Calculated properties

[HSE06 on r2SCAN geometries] amorphous InGaZnO4 (cooled at 270 K/ps), Zn atom (bonded to 3 O; 3.05 Å from the defect) at an O vacancy holding two H (charge +2; as one H on metal and a hydroxyl; the missing O was bonded to 1 In, 1 Ga and 2 Zn; nearest metals Ga at 1.8 Å, Zn at 2.1 Å, In at 2.3 Å, Zn at 2.5 Å and Zn at 3.3 Å) (remark: such values missed their lab check; a learned potential made the glass): nuclear quadrupole coupling constant C_Q of ⁶⁷Zn = 48.3 MHz
[r2SCAN meta-GGA] amorphous phase of In-Ga-Zn-O with 1:1:2 cation stoichiometry, Zn atom (bonded to 5 O; 3.59 Å from the defect) at an O vacancy (charge +2; the missing O was bonded to 2 In and 2 Zn; nearest metals Zn at 2.0 Å, In at 2.4 Å, In at 2.4 Å, Zn at 3.0 Å and Ga at 3.4 Å) (remark: such values missed their lab check; a learned potential made the glass; includes a lasting rearrangement of the glass): nuclear quadrupole coupling constant C_Q of ⁶⁷Zn = 25.9 MHz, quadrupole asymmetry parameter η = 0.70
[r2SCAN meta-GGA] amorphous phase of In-Ga-Zn-O with 1:3:6 cation stoichiometry, Zn atom (neighbours O at 1.90, 1.90, 2.04 and 2.19 Å; nearest metal Ga at 2.82 Å; 2.99 Å from the defect) at interstitial H (charge +1; as a hydroxyl; nearest metals Zn at 2.5 Å, Zn at 2.5 Å, In at 2.7 Å, Ga at 2.9 Å and Zn at 3.0 Å) (remark: such values missed their lab check; a learned potential made the glass; the structure isn't a minimum in HSE06): nuclear quadrupole coupling constant C_Q of ⁶⁷Zn = -34.0 MHz, quadrupole asymmetry parameter η = 0.65
[LAK on r2SCAN geometries] amorphous In-Zn oxide (In:Zn = 1:2), Zn atom (bonded to 4 O at 1.93 to 1.95 Å), defect-free, quenched sample 1 (remark: such values missed their lab check; a learned potential made the glass; the sign means little, as η is near 1): nuclear quadrupole coupling constant C_Q of ⁶⁷Zn = 17.7 MHz
[HSE06 on r2SCAN geometries] amorphous In-Ga-Zn oxide (In:Ga:Zn = 2:1:1), Zn atom (bonded to 4 O at 1.90 to 2.08 Å), defect-free, quenched sample 3 (remark: such values missed their lab check; a learned potential made the glass): nuclear quadrupole coupling constant C_Q of ⁶⁷Zn = -25.4 MHz
[r2SCAN meta-GGA] amorphous In-Ga-Zn oxide (In:Ga:Zn = 2:1:2), Zn atom (bonded to 4 O; 2.89 Å from the defect) at interstitial H (charge +1; as a hydroxyl; nearest metals Zn at 2.5 Å, Zn at 2.6 Å, In at 2.8 Å, Zn at 2.9 Å and Zn at 3.0 Å) (remark: such values missed their lab check; a learned potential made the glass): nuclear quadrupole coupling constant C_Q of ⁶⁷Zn = 24.9 MHz, quadrupole asymmetry parameter η = 0.81
[HSE06 on r2SCAN geometries] amorphous phase of In-Ga-Zn-O with 1:1:4 cation stoichiometry, Zn atom (bonded to 5 O; 2.46 Å from the defect) at interstitial H (charge -1; as H on metal; nearest metals Ga at 1.6 Å, In at 2.2 Å, Zn at 2.5 Å, In at 3.4 Å and Ga at 3.5 Å) (remark: such values missed their lab check; a learned potential made the glass; usually not the lowest form at this charge; includes a lasting rearrangement of the glass): nuclear quadrupole coupling constant C_Q of ⁶⁷Zn = -15.3 MHz
[r2SCAN meta-GGA] amorphous indium-zinc oxide (1:3 In:Zn), Zn atom (bonded to 5 O; 3.37 Å from the defect) at an O vacancy (charge 0; the missing O was bonded to 1 In and 3 Zn; nearest metals In at 1.7 Å, Zn at 1.8 Å, Zn at 1.9 Å, Zn at 2.3 Å and Zn at 3.4 Å) (remark: such values missed their lab check; a learned potential made the glass): nuclear quadrupole coupling constant C_Q of ⁶⁷Zn = -13.3 MHz, quadrupole asymmetry parameter η = 0.41
[LAK on r2SCAN geometries] amorphous phase of In-Ga-Zn-O with 5:1:6 cation stoichiometry, Zn atom (bonded to 4 O; 3.36 Å from the defect) at an O vacancy (charge +2; the missing O was bonded to 2 In and 2 Zn; nearest metals Zn at 2.0 Å, Zn at 2.4 Å, In at 2.4 Å, In at 2.7 Å and Zn at 3.0 Å) (remark: such values missed their lab check; a learned potential made the glass): nuclear quadrupole coupling constant C_Q of ⁶⁷Zn = 22.3 MHz
[r2SCAN meta-GGA] amorphous In-Zn oxide (In:Zn = 1:1), Zn atom (bonded to 4 O at 1.96 to 2.06 Å), defect-free, quenched sample 3 (remark: such values missed their lab check; a learned potential made the glass): nuclear quadrupole coupling constant C_Q of ⁶⁷Zn = 17.9 MHz, quadrupole asymmetry parameter η = 0.47
[LAK on r2SCAN geometries] amorphous In-Ga-Zn oxide (In:Ga:Zn = 1:3:2), Zn atom (bonded to 4 O; 3.99 Å from the defect) at interstitial H (charge -1; as a hydroxyl; nearest metals Ga at 2.4 Å, Ga at 2.5 Å, Zn at 2.6 Å, Zn at 2.7 Å and In at 2.8 Å) (remark: such values missed their lab check; a learned potential made the glass; metals trap two of the electrons, and in HSE06 such forms are almost never as stable as charge +1): nuclear quadrupole coupling constant C_Q of ⁶⁷Zn = 24.1 MHz
[LAK on r2SCAN geometries] amorphous phase of In-Ga-Zn-O with 5:1:3 cation stoichiometry, Zn atom (bonded to 4 O; 3.49 Å from the defect) at an O vacancy holding one H (charge -1; as H on metal; the missing O was bonded to 2 In, 1 Ga and 1 Zn; nearest metals In at 1.8 Å, In at 1.9 Å, In at 2.7 Å, In at 3.3 Å and Ga at 3.6 Å) (remark: such values missed their lab check; a learned potential made the glass; it may ionize in a larger cell; metals trap two of the electrons, and in HSE06 such forms are almost never as stable as charge +1): nuclear quadrupole coupling constant C_Q of ⁶⁷Zn = 16.4 MHz
[HSE06 on r2SCAN geometries] amorphous phase of In-Ga-Zn-O with 4:2:3 cation stoichiometry, Zn atom (bonded to 5 O; 3.83 Å from the defect) at interstitial H (charge -1; as H on metal; nearest metals Zn at 1.6 Å, In at 1.9 Å, In at 2.4 Å, In at 3.1 Å and In at 3.2 Å) (remark: such values missed their lab check; a learned potential made the glass; usually not the lowest form at this charge; includes a lasting rearrangement of the glass): nuclear quadrupole coupling constant C_Q of ⁶⁷Zn = 13.9 MHz
[LAK on r2SCAN geometries] amorphous indium-zinc oxide (2:1 In:Zn), Zn atom (bonded to 4 O; to 5 O without the defect; 2.94 Å from the defect) at interstitial H (charge -1; as a hydroxyl; nearest metals Zn at 2.2 Å, In at 2.6 Å, Zn at 2.9 Å, In at 3.1 Å and In at 3.1 Å) (remark: such values missed their lab check; a learned potential made the glass; the structure isn't a minimum in HSE06; it may ionize in a larger cell; metals trap two of the electrons, and in HSE06 such forms are almost never as stable as charge +1; includes a lasting rearrangement of the glass): nuclear quadrupole coupling constant C_Q of ⁶⁷Zn = -13.9 MHz
[LAK on r2SCAN geometries] amorphous gallium-zinc oxide (1:2 Ga:Zn), Zn atom (bonded to 4 O; 3.90 Å from the defect) at an O vacancy (charge 0; the missing O was bonded to 1 Ga and 2 Zn; nearest metals Zn at 1.4 Å, Ga at 1.5 Å, Zn at 2.2 Å, Ga at 3.2 Å and Ga at 3.5 Å) (remark: such values missed their lab check; a learned potential made the glass): nuclear quadrupole coupling constant C_Q of ⁶⁷Zn = 30.9 MHz
[LAK on r2SCAN geometries] amorphous phase of In-Ga-Zn-O with 1:2:1 cation stoichiometry, Zn atom (bonded to 4 O; 3.06 Å from the defect) at an O vacancy (charge 0; the missing O was bonded to 3 In and 1 Ga; nearest metals In at 1.3 Å, Ga at 2.0 Å, In at 2.4 Å, In at 2.5 Å and Zn at 3.1 Å) (remark: such values missed their lab check; a learned potential made the glass; the sign means little, as η is near 1): nuclear quadrupole coupling constant C_Q of ⁶⁷Zn = 19.0 MHz
[LAK on r2SCAN geometries] amorphous phase of In-Ga-Zn-O with 2:1:3 cation stoichiometry, Zn atom (bonded to 4 O; to 5 O without the defect; 2.02 Å from the defect) at an O vacancy (charge 0; the missing O was bonded to 1 In, 2 Ga and 1 Zn; nearest metals Ga at 1.5 Å, In at 1.9 Å, Zn at 2.0 Å, Ga at 2.4 Å and In at 3.2 Å) (remark: such values missed their lab check; a learned potential made the glass): nuclear quadrupole coupling constant C_Q of ⁶⁷Zn = 13.6 MHz
[r2SCAN with semicore states] amorphous phase of In-Ga-Zn-O with 2:2:1 cation stoichiometry, Zn atom (bonded to 4 O at 1.91 to 2.13 Å), no defects, quench #5 (remark: such values missed their lab check; a learned potential made the glass): nuclear quadrupole coupling constant C_Q of ⁶⁷Zn = -21.8 MHz
[r2SCAN meta-GGA] amorphous phase of In-Ga-Zn-O with 3:1:2 cation stoichiometry, Zn atom (bonded to 4 O; to 5 O without the defect; 2.65 Å from the defect) at interstitial H (charge +1; as a hydroxyl; nearest metals Zn at 2.3 Å, Ga at 2.4 Å, Zn at 2.7 Å, In at 2.8 Å and Ga at 2.9 Å) (remark: such values missed their lab check; a learned potential made the glass): nuclear quadrupole coupling constant C_Q of ⁶⁷Zn = 16.1 MHz, quadrupole asymmetry parameter η = 0.55